DFT results

formula	space group	method	remark	formation energy [eV/atom]
Sn2Ge9C	P3m1, #156	DFT-HSE06	-	0.33
Re3Se4Te2	P-3m1, #164	vdW-DF2	-	0.15
ScRh2Ni	P4/mmm, #123	DFT-r2SCAN	-	-0.56
Mo6SiAs	Pm-3, #200	DFT-r2SCAN	-	-0.19
Sc2BaSnO6	R3, #146	WC	doubtful: it includes the strain energy of another functional's geometry	-2.86
Ge2PtSe2S4	Cm	rVV10	-	-0.33
Mn3HgTe4	R3m, #160	DFT-r2SCAN	not the ground state	-0.46
Co4HfV3	Im-3m	r2SCAN-L	-	-0.18